DFT results

Calculations on the reaction Mg(dmae)* + Hdmae(g) → Mg(dmae)2* + H* (on O) (dmae = 2-dimethylaminoethoxide) at a top Mg atom (originally bonded to 5 O) on bare MgO(100) (1.41 nm² cell) with r2SCAN+rVV10 (remark: not checked against measurements; a state may be metastable; crowded by its periodic images) yield a reaction energy of the ligand uptake step of -1.14 eV. Calculations on the reaction Sn(C2H5)3* + F* + C2H6(g) → Sn(C2H5)4* + HF(g) at a top Sn atom (originally bonded to 6 F) on SnF4(001) (1.65 nm² slab cell) with r2SCAN+rVV10 (remark: not checked against measurements; a ligand is more a radical than an anion; a state is an ion pair, not a neutral adsorbed molecule; a state may be metastable; its electronic state is in doubt) yield a reaction energy of the ligand uptake step of 2.93 eV. With RPBE//r2SCAN+rVV10, we obtain for the reaction Al(CF3COO)2* + F* + CF3COOH(g) → Al(CF3COO)3* + HF(g) at a top Al atom (originally bonded to 5 F) on α-AlF3(01-12) at its fivefold-coordinated site (1.92 nm² slab cell) (remark: not checked against measurements; a state may be metastable) a reaction energy of the ligand uptake step of 1.23 eV. With r2SCAN+rVV10, we obtain for the reaction Ti(NMe2)3* + F* + HNMe2(g) → Ti(NMe2)4* + HF(g) at a top Ti atom (originally bonded to 4 O and 2 F) on fluorinated anatase TiO2 (101) slab with 10.3 F atoms per square nanometre (1.16 nm² slab cell) (remark: not checked against measurements; a state may be metastable) a reaction energy of the ligand uptake step of 1.90 eV. With ωB97M-V//r2SCAN+rVV10, we obtain for the reaction Al* + F* + HCOOH(g) → Al(HCOO)* + HF(g) at a top Al atom (originally bonded to 3 F and 3 O) on fluorinated α-Al2O3(0001), θ(F) = 10.2 nm⁻² (rebuilt surface structure, A_cell = 1.37 nm²) (remark: not checked against measurements; the surface has many rebuilt forms, and lower ones may exist) a reaction energy of the ligand uptake step of -1.17 eV. Calculations on the reaction ZrBr3* + F* + HBr(g) → ZrBr4* + HF(g) at a top Zr atom (originally bonded to 6 F) on beta-ZrF4 (-111) (1.80 nm² slab cell) with HSE06-D3(BJ)//r2SCAN+rVV10 (remark: not checked against measurements; a state may be metastable) yield a reaction energy of the ligand uptake step of 0.75 eV. With r2SCAN+rVV10, we obtain for the reaction Sn* + F* + Hacnac(g) → Sn(acnac)* + HF(g) (acnac = 4-iminopent-2-en-2-olate) at a top Sn atom (originally bonded to 5 O and 1 F) on fluorinated rutile SnO2(110) slab with 9.3 surface F per nm² (1.29 nm² slab cell) (remark: not checked against measurements; a state may be metastable; sensitive to the slab's thickness) a reaction energy of the ligand uptake step of 0.01 eV. Calculations on the reaction Hf(acac)3* + F* + Hacac(g) → Hf(acac)4* + HF(g) at a top Hf atom (originally bonded to 6 F) on HfF4(-111) (1.78 nm² slab cell) with RPBE//r2SCAN+rVV10 (remark: not checked against measurements; a state may be metastable; crowded by its periodic images) yield a reaction energy of the ligand uptake step of 2.18 eV. With rev-vdW-DF2//r2SCAN+rVV10, we obtain for the reaction Al* + F* + CH3OH(g) → Al(OCH3)* + HF(g) at a top Al atom (originally bonded to 3 N and 3 F) on AlN(0001):F (3 F per 4 top Al) (1.33 nm² slab cell) (remark: not checked against measurements; the polar slab has an unscreened field) a reaction energy of the ligand uptake step of -0.16 eV. Calculations on the reaction W(CO)* + CO(g) → W(CO)2* at the added W atom (originally bonded to 4 W) on W(110) slab with an adatom (1.77 nm² slab cell) with RPBE//r2SCAN+rVV10 (remark: not checked against measurements; a state may be metastable) yield a reaction energy of the ligand uptake step of -1.93 eV. Calculations on the reaction Co* + NH3(g) → Co(NH3)* at the added Co atom (originally bonded to 4 Cl) on CoCl2(10-14) with one added CoCl2 unit (1.49 nm² cell) with rev-vdW-DF2//r2SCAN+rVV10 (remark: not checked against measurements) yield a reaction energy of the ligand uptake step of -1.49 eV. With RPBE//r2SCAN+rVV10, we obtain for the reaction Sc(HCOO)* + F* + HCOOH(g) → Sc(HCOO)2* + HF(g) at a top Sc atom (originally bonded to 6 F) on sixfold-coordinated site on ScF3(100) (1.62 nm² slab cell) (remark: not checked against measurements) a reaction energy of the ligand uptake step of 0.64 eV. With HSE06-D3(BJ)//r2SCAN+rVV10, we obtain for the reaction Cd* + NH3(g) → Cd(NH3)* at a top Cd atom (originally bonded to 7 F) on CdF2(111) (1.50 nm² slab cell) (remark: not checked against measurements) a reaction energy of the ligand uptake step of -1.06 eV. With RPBE//r2SCAN+rVV10, we obtain for the reaction Hf(SCH3)2* + F* + CH3SH(g) → Hf(SCH3)3* + HF(g) at a top Hf atom (originally bonded to 6 F; already out on the surface, 6.3 Å from its lattice site) on fluorinated monoclinic HfO2(-111), with 18.3 F per nm² (in a rebuilt form of the surface, 1.31 nm² cell) (remark: not checked against measurements; includes a rearrangement of the surface; the surface has many rebuilt forms, and lower ones may exist; the surface is metastable, as it has a lower form) a reaction energy of the ligand uptake step of 1.12 eV.